DFT results

Formula, Case, Functional, Remark, Result
MoOF4 adsorbed on Mo(110) precovered with 7.1 CH3 per nm², 1.12 nm² cell, r2SCAN+rVV10//rev-vdW-DF2, "the same calculation in rev-vdW-DF2 missed its lab check on clean surfaces; the layer rearranges into a higher form than its reference, and a lower one may exist", chemisorption or physisorption energy (negative if bound) -2.50 eV
gas-phase protolysis MnCp2 + HBr → MnCpBr + CpH, -, ωB97M-V//ωB97X-D3(BJ), -, κ_Eck at 100 °C for the highest-lying TS 1; κ_Eck at 200 °C for the highest-lying TS 1; κ_Eck at 300 °C for the highest-lying TS 1; κ_Eck at 400 °C for the highest-lying TS 1
amorphous SiO2 with 4.1 OH groups/nm², "C atom (in C11H24N3Zr; bonded to 3 H and N; C-N 1.47 Å; one of 4 alike) of reacted ZrCp(NMe2)3 (turned into C11H24N3Zr (with H from the slab, on O)), coverage 0.69 × 10¹⁴ cm⁻²", r2SCAN ΔSCF on r2SCAN+rVV10 geometries, "not checked against measurements; one small patch, and a learned potential made the glass; the surface is metastable, as it has a lower form; other products may be lower", "C 1s XPS peak shift on the binding-energy scale, referenced to the C site bonded to 3 H and N in the gas-phase ZrCp(NMe2)3 precursor -0.04 eV; initial-state part of the C 1s shift (relative to C bonded to 3 H and N in gaseous ZrCp(NMe2)3) 0.62 eV"
gas-phase IrH2F4 + AlH3 ligand-exchange product complex before dissociation into IrH3F3 and AlH2F, calculated as a doublet, r2SCAN-D4//ωB97X-D3(BJ), "not checked against measurements; a species has a lower, rearranged form; strong spin-orbit coupling is left out", relative enthalpy at 298 K (vs. separated reactants) -487.1 kJ mol⁻¹